Calculated properties

We ran r²SCAN+rVV10 on Rb$_{4}$Zr$_{5}$O$_{12}$ (0001) in R$\bar{3}$ and found that its VBM depth below vacuum is 4.0 eV.

When MgZnTe$_{2}$ in I$\bar{4}$2d is calculated with a search for surface states (r²SCAN+rVV10) (remark: may differ on a face or cut of like energy), the computed energy range of the band gap covered by surface states is 0.00 eV, the computed extent of occupied surface states into the band gap is 0.00 eV and the computed extent of unoccupied surface states into the band gap is 0.00 eV.

When Mn$_{4}$Al$_{7}$ in I4/mmm is calculated with r2SCAN meta-GGA, the average volume per atom is 14 A^3/atom.

When Sr$_{4}$Th$_{3}$Sn$_{2}$As$_{8}$ in R$\bar{3}$m is calculated with r²SCAN+rVV10, the modulus of rigidity is 40 GPa and the Young's modulus E is 97 GPa.